| crystal | functional | remark | migration barrier of the pair of substitutional Co and a vacancy on Rh sites [eV] |
|---|---|---|---|
| diffusion of cobalt in bulk rhodium | PBEsol | the same calculation in r2SCAN missed its lab check | 1.74 |